{"compound": "KSH", "space_group": "P2_1/m", "method": "r2SCAN+rVV10", "static permittivity behind the polarons": 5.5, "mean energy of the longitudinal polar phonons [meV]": 25}